Calculated properties

r2SCAN gives Y2Ni4InSi3 [P-4m2] a crystal density of 6.450 g/cc, an average nearest-neighbor distance ⟨d_NN⟩ of 2.471 angstrom, an a of 4.011 angstrom, a c lattice constant of 9.787 angstrom and an average Y-site bond length (17 nearest neighbors) of 3.131 angstrom. r²SCAN+D3(BJ) predicts that trigonal Re₂SSe₃ [P3m1] has a crystal density of 8.840 g/cc, an average nearest-neighbor distance ⟨d_NN⟩ of 2.467 angstrom, an a of 3.361 angstrom, a c lattice constant of 12.31 angstrom and an average Re-site bond length (6 nearest neighbors) of 2.478 angstrom. PBEsol gives inverse Heusler Mn₂CoGe ([110] axis strained uniaxially by +3.6%) (remark: doubtful) a crystal density of 8.768 g/cc, an average nearest-neighbor distance ⟨d_NN⟩ of 2.427 angstrom, a shortest Mn–neighbor distance in the first coordination shell of 2.425 angstrom, a longest Mn–X distance (X = first-shell neighbor) of 2.493 angstrom and an average transverse strain of -0.990 %. r2SCAN gives monoclinic Ba₄W₂SO₇ [C2/m] a crystal density of 7.476 g/cc, an average nearest-neighbor distance ⟨d_NN⟩ of 2.237 angstrom, an a of 5.898 angstrom, a length of lattice vector b of 13.61 angstrom, a c lattice constant of 5.888 angstrom and a conventional-cell β of 94.45 °. r2SCAN predicts that trigonal MgCd₅SeTe₅ [P3m1] has a crystal density of 5.343 g/cc, an average nearest-neighbor distance ⟨d_NN⟩ of 2.783 angstrom, an a of 4.570 angstrom, a c lattice constant of 22.40 angstrom and an average Cd-site bond length (4 nearest neighbors) of 2.816 angstrom. r2SCAN predicts that orthorhombic V₃In [Cmcm] has a crystal density of 7.291 g/cc, an average nearest-neighbor distance ⟨d_NN⟩ of 2.567 angstrom, an a of 6.208 angstrom, a length of lattice vector b of 9.073 angstrom, a c lattice constant of 4.329 angstrom and an average In-site bond length (14 nearest neighbors) of 2.933 angstrom. r2SCAN gives monoclinic CdHg₃Pb₂Si₂P₈ [C2] a crystal density of 6.175 g/cc, an average nearest-neighbor distance ⟨d_NN⟩ of 2.364 angstrom, an a of 8.229 angstrom, a length of lattice vector b of 11.39 angstrom, a c lattice constant of 8.217 angstrom and a conventional-cell β of 90.00 °. r2SCAN predicts that Sc5AsO4 [Immm] has a crystal density of 4.650 g/cc, an average nearest-neighbor distance ⟨d_NN⟩ of 2.255 angstrom, an a of 3.276 angstrom, a length of lattice vector b of 4.803 angstrom, a c lattice constant of 16.51 angstrom and an average O-site bond length (6 nearest neighbors) of 2.320 angstrom.